DFT results

Task: estimate the transition-state theory on ωB97M-V//r2SCAN+rVV10 result for the reaction O-[C3H9Si]* + AlMe2(OiPr) → O-AlMe(OiPr)* + [C3H9Si]Me (AlMe2(OiPr) = isopropoxodimethylaluminium) at a full inhibitor layer of (dimethylamino)trimethylsilane (bound by SiMe3(NMe2) + H* → SiC3H9* + C2H7N; 2.7 per nm²), less one molecule per cell, on a-Al2O3 with an OH site density of 7.2 sites/nm² (cell footprint 1.11 nm², gas pressure set to 10 Pa) (remark: not checked against measurements; a higher saddle may lie on the way; one patch of a glass that a learned potential made; the slab has a lower form; with estimated vibrations).
Answer: log10 of the rate constant of the reaction from the adsorbed state in s⁻¹ (250 °C) -6.4

Task: estimate the transition-state theory on rev-vdW-DF2//r2SCAN+rVV10 result for the reaction MoO2Cl2 → MoO2Cl* + Cl* at a full inhibitor layer of ethanol (bound by EtOH → C2H5O* + ½ H2; 5.7 per nm²), less one molecule per cell, on clean Ru(0001) (cell footprint 1.57 nm², gas pressure set to 10 Pa) (remark: not checked against measurements; from a constrained structure, not a true saddle; the adsorbed precursor is ionized, so this holds only at about one per cell; the inhibitors move aside, over an unknown barrier; the top may be a constrained point on the way into the layer; with estimated vibrations).
Answer: log10 of the rate constant of the reaction from the adsorbed state in s⁻¹ (400 °C) 9.0

Task: estimate the transition-state theory on HSE06-D3(BJ)//r2SCAN+rVV10 result for the reaction [C4H10O3Si]H* + RuO4 → [C4H10O3Si]RuO3(OH)* at a full inhibitor layer of butyltrihydroxysilane (bound by Si(nBu)(OH)3 → SiC4H11O3* + H*; 2.8 per nm²), less one molecule per cell, on methylated a-SiO2 representing SiOCH, with surface densities of 2.8 nm⁻² for Si-CH3 and 1.4 nm⁻² for OH (cell footprint 1.45 nm², gas pressure set to 10 Pa) (remark: not checked against measurements; an unconfirmed saddle; one patch of a glass that a learned potential made; the slab may have a lower form; with estimated vibrations).
Answer: log10 of the rate constant of the reaction from the adsorbed state in s⁻¹ (250 °C) -3.3

Task: estimate the transition-state theory on ωB97M-V//r2SCAN+rVV10 result for the reaction N-H* + Hf(OtBu)4 → N-Hf(OtBu)3* + tBuOH (Hf(OtBu)4 = tetrakis(tert-butoxo)hafnium) at a full inhibitor layer of acetylacetone (enol) (bound by Hacac + NH2* → C5H7O2* + NH3; 3.4 per nm²) on amorphous Si3N4, surface groups: 4.3 NH2/nm² + 4.3 NH/nm² (cell footprint 1.16 nm², gas pressure set to 10 Pa) (remark: not checked against measurements; crowded by its periodic images; from a constrained structure, not a true saddle; its edge-sharing tetrahedra may be unusually reactive; one patch of a glass that a learned potential made; other bonds change too; the slab has a lower form; with estimated vibrations).
Answer: log10 of the rate constant of the reaction from the adsorbed state in s⁻¹ (250 °C) -64.8

Q: What does transition-state theory on rev-vdW-DF2//r2SCAN+rVV10 give for the reaction [C2H5O]* + Hf(MeCp)2Me(OMe) → Me* + [C2H5O]Hf(MeCp)2(OMe) (Hf(MeCp)2Me(OMe) = methoxo(methyl)bis(methylcyclopentadienyl)hafnium) at a full inhibitor layer of ethanol (bound by EtOH → C2H5O* + ½ H2; 6.7 per nm²) on clean W(110) (cell footprint 1.48 nm², gas pressure set to 10 Pa) (remark: not checked against measurements; a higher saddle may lie on the way; an inhibitor lifts off the surface, over an unknown barrier; from a constrained structure, not a true saddle; includes a rearrangement of the surface; the top may be a constrained point on the way into the layer; with estimated vibrations)?
A: The log10 of the rate constant of the reaction from the adsorbed state in s⁻¹ (250 °C) is -17.4.

Task: estimate the transition-state theory on rev-vdW-DF2//r2SCAN+rVV10 result for the reaction Ru(tmm)(CO)3 → C7H5O3Ru* + H* (by C-H scission; Ru(tmm)(CO)3 = tricarbonyl(trimethylenemethane)ruthenium) at a full inhibitor layer of butanethiol (bound by BuSH → C4H9S* + ½ H2; 5.4 per nm²) on clean Pt(111) (cell footprint 1.67 nm², gas pressure set to 10 Pa) (remark: not checked against measurements; a surface atom is drawn up, over an unknown barrier; from a constrained structure, not a true saddle; with estimated vibrations).
Answer: log10 of the rate constant of the reaction from the adsorbed state in s⁻¹ (250 °C) -30.7

Q: What does transition-state theory on rev-vdW-DF2//r2SCAN+rVV10 give for the reaction Zr(NMe2)4 → Zr(NMe2)3* + NMe2* (with further changes of bonds; Zr(NMe2)4 = tetrakis(dimethylamido)zirconium) on hydroxylated m-ZrO2(-111) surface (4.5 bridging OH/nm²) (cell footprint 1.33 nm², gas pressure set to 10 Pa) (remark: this method missed its lab check on sticking probabilities; a lower path may exist; includes a rearrangement of the surface; with estimated vibrations)?
A: The log10 of the rate constant of the reaction from the adsorbed state in s⁻¹ (250 °C) is 0.1.

Task: estimate the transition-state theory on optB88-vdW//r2SCAN+rVV10 result for the reaction Ru(tmm)(CO)3 → Ru(tmm)(CO)2* + CO* (Ru(tmm)(CO)3 = tricarbonyl(trimethylenemethane)ruthenium) at a full inhibitor layer of 3-hexyne (bound by hexyne → C6H9* + ½ H2; 3.4 per nm²) on bare Co(0001) (1.47 nm² cell, gas at 10 Pa) (remark: not checked against measurements; from a constrained structure, not a true saddle; the top may be a constrained point on the way into the layer; with estimated vibrations).
Answer: log10 of the rate constant of the reaction from the adsorbed state in s⁻¹ (250 °C) -11.2